Simulation summary

When MeC(NMe)2* + NH<sub>3</sub>* → MeC(NMe)(NHMe)* + NH<sub>2</sub>* on Ru(10-15) (HMe-amd: N,N'-dimethylacetamidine, Me-amd: N,N'-dimethylacetamidinate) is calculated with RPBE//rev-vdW-DF2 (remark: not checked against measurements), the reaction energy with each species adsorbed separately is 0.11 eV.
When the Vac<sub>O</sub>–C<sub>O</sub> pair in monoclinic HfO<sub>2</sub> (charge -1, spin 1/2, on the O site with 4 Hf at a mean 2.20 Å and the O site with 3 Hf at a mean 2.08 Å, about C1 symmetry, nucleus: C with 4 Hf at 2.09 to 2.17 Å, part of the defect, 4.36 Å from the atom with the most spin) is calculated with HSE, the ¹³C isotropic hyperfine parameter a<sub>iso</sub> is 7.31 MHz, the anisotropic ¹³C HFC A<sub>aniso</sub> (A∥ = A<sub>iso</sub> + 2A_aniso) is 4.33 MHz, the site spin magnetisation (Voronoi-cell integration) is 0.058 electrons, the local s-channel spin population (PAW-sphere projection) is 0.002 electrons and the l = 1 component of the spin population in the atom's PAW sphere is 0.017 electrons.
We ran CCSD(T)//ωB97X-D3(BJ) on the electron-induced dipolar dissociation of gaseous RuFCl into F⁻ and RuCl⁺ (remark: not checked against measurements) and found that its thermodynamic threshold (T = 0 K) is 9.77 eV.
We ran r²SCAN+rVV10 on In(acac)3 adsorbed on amorphous InGaZnO4 with 6.9 OH per nm² (not dissociated, surface concentration 0.43E14 cm-2) (remark: partly dissociated, with a bond stretched by over 18%; one small patch, and a learned potential made the glass; the surface is metastable, as it has a lower form; a bond of the surface opens) and found that its adsorption-induced deformation energy of the surface is 1.93 eV, its adsorbate preparation energy is 2.11 eV, its interaction energy between the distorted adsorbate and distorted surface is -6.07 eV and its non-local dispersion part of the adsorption energy is -1.01 eV.
When a C atom (bonded to 3 H and Al) of intact adsorbed AlMeCl2 on SiO<sub>2</sub>(101) (α-cristobalite, single SiOH: 4.9 nm⁻²) (at a coverage of 0.61/nm²) is calculated with r²SCAN ΔSCF on r²SCAN+rVV10 geometries (remark: not checked against measurements), the core-level C 1s binding-energy shift (relative to C bonded to 3 H and Al in gaseous AlMeCl2) is -1.37 eV, the initial-state part of the C 1s shift (relative to C bonded to 3 H and Al in gaseous AlMeCl2) is -0.85 eV and the final-state (screening) part of the C 1s shift (relative to C bonded to 3 H and Al in gaseous AlMeCl2) is -0.52 eV.
We ran rev-vdW-DF2 on AlH(CH<sub>3</sub>)<sub>2</sub> on Al-terminated Al<sub>3</sub>Ta(110) and found that its nearest-neighbour distance from adsorbate Al to surface Al is 2.62 Å, its shortest Al–Ta bond length between adsorbate and surface is 2.82 Å, its shortest C–Al bond length between adsorbate and surface is 2.19 Å, its shortest H–Al bond length between adsorbate and surface is 1.73 Å, its maximum Al-C bond length within the adsorbate is 2.21 Å and its r(Al–H) within the adsorbate is 1.80 Å.
We ran rev-vdW-DF2 on r²SCAN+rVV10 geometries on one He atom in amorphous Si3N4 (at one cell's lowest site, centred 2.7 Å from the nearest atom of the undisturbed glass, closest contact He to N 2.71 Å) (remark: not checked against measurements; a learned potential made the glass) and found that its incorporation energy E<sub>inc</sub> (free-gas reference, negative means bound) is 0.08 eV.
We ran r²SCAN+rVV10 on a surface O atom (bonded to H and Al, and to W of the adsorbate; 0.1 Å below the adsorbate-free surface's top heavy atom) beside intact adsorbed WF6 on amorphous Al2O3 with 7.2 OH per nm² (coverage 0.90 per nm²) (remark: one small patch, and a learned potential made the glass; the surface is metastable, as it has a lower form; a bond of the surface opens) and found that its internuclear distance of the oxygen-hydrogen bond is 0.96 Å, its internuclear distance of the oxygen-aluminum bond is 1.84 Å and its substrate–adsorbate bond distance d(O–W) is 2.13 Å.
When the reaction SiH3CH3(g) → SiH2CH3* + H* (dissociative adsorption) at the two atoms of one dimer (bare Si and bare Si) on clean Si(001)-2×1, calculated in a cell of four dimers (1.18 nm² cell) is calculated with r²SCAN+rVV10, the Si-Si internuclear distance across the new bond in the optimized product structure is 2.34 Å and the length of the newly formed H-Si bond in the product is 1.49 Å.
We ran r²SCAN+rVV10 on a free-standing (111) slab of polar orthorhombic (Pca21) ZrO<sub>2</sub> with 8 cation layers (c-axis polarization, per 46 Å² cell: 1 extra OH⁻ on the positive side, 1 extra H⁺ on the negative side) (remark: not checked against measurements) and found that its cation interlayer relaxation Δd_7,8 vs. bulk (counted from the P+ surface) is -0.4 %.
We ran GGA-PBEsol on ZrRu<sub>3</sub>C (space group #221) (crystal structure from r2SCAN) and found that its ballistic-limit conductance per cross-sectional area, current crossing the (001) plane is 0.499 ×10¹⁵ S/m², its ballistic-limit conductance per cross-sectional area, current crossing the (110) plane is 0.459 ×10¹⁵ S/m² and its ballistic-limit conductance per cross-sectional area, current crossing the (111) plane is 0.470 ×10¹⁵ S/m².
When the etch step COF2(g) → COF (on 1 O) + F (on 1 W) (COF2 breaking its C-F bond) on clean m-WO<sub>3</sub>(001) (1.08 nm² surface cell) is calculated with r²SCAN+rVV10, the zero-point energy correction to the activation barrier, relative to the adsorbed state is -0.04 eV, the ΔZPE of the transition state relative to the separated reactants is 0.01 eV, the ΔZPE of adsorption before reaction is 0.05 eV and the ZPE(product) − ZPE(separated reactants) is 0.05 eV.
When F on O's site next to interstitial H in HfZrO4 (space group Pc) (an ordered alloy, in its lowest form at each charge) is calculated with HSE (remark: not checked against measurements), the charge-state transition level (0/-2) referenced to the VBM is 5.09 eV, the pressure coefficient of the (0/-2) transition level relative to the valence band maximum is 13 meV/GPa and the rate of change with pressure of E<sub>C</sub> − E<sub>T</sub> for the (0/-2) level is -2 meV/GPa.